decomposition of MoF$_6$* to MoF$_5$* + F* over silicon-terminated Mo$_3$Si(110) with preadsorbed hydrogen (14.8 atoms/nm²), slab area 1.35 × 10⁻¹⁴ cm² per cell | r²SCAN+rVV10//rev-vdW-DF2 (remark: the same calculation in rev-vdW-DF2 missed its lab check on clean surfaces' barriers; any barrier to entering the layer is left out) | transition-state energy relative to the gas-phase reactant -2.22 eV
MoF$_6$* → MoF$_5$* + F* on Mo(110) precovered with 10.7 CO/nm², slab area 1.12 × 10⁻¹⁴ cm² per cell | rev-vdW-DF2 (remark: this method missed its lab check on clean surfaces' barriers; any barrier to entering the layer is left out) | transition-state energy relative to the gas-phase reactant 0.07 eV
surface reaction O$_2$(ad) → 2 O(ad) on Ir(111) with coadsorbed cyclopentadienyl at 1.9 nm⁻², slab area 1.61 × 10⁻¹⁴ cm² per cell | optB88-vdW//rev-vdW-DF2 (remark: the same calculation in rev-vdW-DF2 missed its lab check on clean surfaces' barriers; the layer has a lower arrangement that the search missed; any barrier to entering the layer is left out) | transition-state energy relative to the gas-phase reactant -1.70 eV
N$_2$H$_4$* → NH$_2$NH* + H* on Rh(211) precovered with 2.8 CH$_2$CHCH$_2$/nm², slab area 1.07 × 10⁻¹⁴ cm² per cell | RPBE//rev-vdW-DF2 (remark: any barrier to entering the layer is left out) | transition-state energy relative to the gas-phase reactant 0.63 eV